How well do first-principles methods describe nitromagnesite (Mg(NO3)2·6H2O)?

Density. Calculations give 1.77 g/cm³ with r2SCAN+rVV10. In the lab it is 1.6363 g/cm³, 1636 kg/m³, or 1.636 g/cm³ (298 K), 1.64 g/cm³ (nitromagnesite, X-ray density from cell) and 1.63 g/cm³.

Formation energy. Calculations give -1.064 eV/atom with r2SCAN+rVV10. Measurements give -2611 kJ/mol for Mg(NO3)2(H2O)6, or -1.002 eV/atom (formation enthalpy, 298 K), -2613.3 kJ/mol for Mg(NO3)2(H2O)6, or -1.0031 eV/atom (formation enthalpy, 298 K) and -2605 kJ/mol for Mg(NO3)2(H2O)6, or -1 eV/atom (formation enthalpy, monoclinic).